one H2 molecule on free-standing monolayer 1H-WS2 with one S vacancy in the upper face, in its physisorption well on the upper side
functional: r²SCAN+rVV10
remark: the molecule can also react with the sheet
H-H bond length in the molecule: 0.745 Å
largest displacement of an atom of the sheet: 0.00 Å
net spin moment: 0.00 μB